Computed values

When an antimony-on-gallium antisite defect (Sb_Ga) in ordered Ga0.875Al0.125Sb (space group #216) (crystallographic site 4a located at 0, 0, 0) is calculated with r²SCAN+rVV10 with HSE06 band edges (remark: further charges may be stable), the emission FWHM at 300 K for electron capture in charge state +2 is 0.18 eV. We ran hybrid DFT (HSE06) on the (010) surface of MnFeV4O12 (space group C2) (ending in 2 O over FeV2, from the bulk band edges) and found that its CBM depth below vacuum is 5.34 eV. We ran r²SCAN+rVV10 on digallium pentatelluride (space group #12) and found that its vertical distance between the top and bottom atoms of a layer is 4.08 angstrom, its layer strain upon isolation from the bulk is -0.5 %, its repeat distance per layer in the bulk is 6.65 angstrom and its shortest distance between atoms in adjacent layers is 3.99 angstrom. We ran DFT (r2SCAN) on the (010) ScAlGe surface (space group #63) (outermost layer Sc, subsurface Ge) and found that its surface relaxation Δz of the outer Sc atoms (relative to the slab center, outward positive) is -0.28 angstrom. We ran DFT (r2SCAN) on the (110) surface of Ca3GaO (space group Pm-3m) (ending in CaGaO over 2 Ca) and found that its vacuum work function is 2.95 eV. When N on O's site in Cu3POSe3 (space group Cm) (in the growth that favours it most) is calculated with r²SCAN with HSE06 band edges, the formation energy with the Fermi level at midgap is 0.81 eV. When nitrogen on the sulfur site (N_S) in tetragonal aluminum sulfide (Wyckoff site 16h, x = 0, y = 0.01, z = 0.75) is calculated with r²SCAN with HSE06 band edges (remark: further charges may be stable), the charge-state transition level (-/0) referenced to the VBM is 0.74 eV and the charge-state transition level (-/0) under the CBM is 1.85 eV. We ran r²SCAN with HSE06 band edges on a lanthanum vacancy (V_La) in lanthanum disilicate (space group #1) (crystallographic site 1a located at 0.06, 0.53, 0.48) and found that its emission FWHM at 300 K for electron capture in charge state -2 is 0.81 eV.